According to HSE03, Y2LuScO6 [P21/c, #14] has an average electron effective mass of 2.53 m_e. According to WC, Y2Ga4ScAlN8 [Amm2, #38] has an average electron effective mass of 0.23 m_e. At the WC level, SrMg3SnN4 [Cm] shows an average electron effective mass of 0.17 m_e. According to WC, Mg3CdSe4 [P-43m, #215] has an average electron effective mass of 0.16 m_e. According to optPBE-vdW, MgPb4Se5 [C2/m] has an average electron effective mass of 0.21 m_e. According to r2SCAN+D3(BJ), bismuth sulfobromide [P21/m, #11] has an average electron effective mass of 0.35 m_e. At the MGGAC level, BaPbFeNbO6 [F-43m] (remark: doubtful) shows an average electron effective mass of 0.79 m_e. According to r2SCAN, MgZn2HgSSe3 [Pm, #6] has an average electron effective mass of 0.13 m_e. According to HISS, Ag2GeS2Te [Imm2, #44] has an average electron effective mass of 0.17 m_e. According to rev-vdW-DF2, Mo4Te5S3 [Cm, #8] (remark: doubtful) has an average electron effective mass of 0.66 m_e. According to r2SCAN, LuAlHF5 [I4mm, #107] has an average electron effective mass of 2.53 m_e. At the PBEsol level, Li2Ba2PSb [P-6m2] shows an average electron effective mass of 0.35 m_e. At the r2SCAN level, BaCaPb2Sn4O12 [P4/mmm, #123] shows an average electron effective mass of 0.26 m_e. According to r2SCAN+D3(BJ), HfZrSnS6 [R3, #146] has an average electron effective mass of 0.57 m_e. At the r2SCAN level, CsScCdCl6 [P312, #149] (remark: doubtful) shows an average electron effective mass of 2.11 m_e. According to MVS, Be4SO3 [Imma, #74] has an average electron effective mass of 0.55 m_e. At the r2SCAN+D4 level, In3Ga3Se4Te2 [Cm, #8] shows an average electron effective mass of 0.14 m_e. According to rVV10, CdAt2 [C2/m] has an average electron effective mass of 0.10 m_e. According to PBEsol+D3(BJ), Cs2RbI3Br6 [C2/m] has an average electron effective mass of 0.72 m_e. At the HSE06+D3(BJ) level, a sheet of Te2Se [P63mc] (2 layers) shows an average electron effective mass of 0.10 m_e. At the r2SCAN level, CsRb3Pd2H4 [Amm2, #38] shows an average electron effective mass of 0.37 m_e. According to HSE06, CuAgCdI4 [C2, #5] has an average electron effective mass of 0.28 m_e. At the r2SCAN level, CdSnZnO3 [P21/m] shows an average electron effective mass of 0.42 m_e. According to r2SCAN, Cu2InAlS2Se2 [C2, #5] has an average electron effective mass of 0.15 m_e.